crystal; space group; theory; volume [A^3/atom]
Cs2C3HO3N3·2H2O; Imm2; r²SCAN; 13.5
PdPt3Cu2 intermetallic; Fddd, #70; r²SCAN; 14.1
thallium copper rhodium fluoride (Tl2CuRhF6); Fm-3m, #225; r²SCAN; 14.4
lanthanum platinum silicide (LaPtSi2); Cmcm, #63; r²SCAN; 19.7
Ba3Ag2Ga4 intermetallic; C2/m, #12; r²SCAN; 28.9
V3Rh2Ir; Cmmm; r²SCAN; 13.6
rubidium sodium thallium chloride (RbNa2Tl3Cl6); C2/m, #12; r2SCAN+rVV10; 28.9
ZnYB5O10; P21/c, #14; r²SCAN; 8.9
rubidium barium chromium fluoride (RbBaCrF6); Imma, #74; r2SCAN+U; 18.0
TlCuZrSeS2; Cmcm; r²SCAN; 22.9
Sc5CuIn3 intermetallic; P63/mcm, #193; r²SCAN; 22.1
V2Ni6Ru intermetallic; C2/m, #12; r²SCAN; 11.3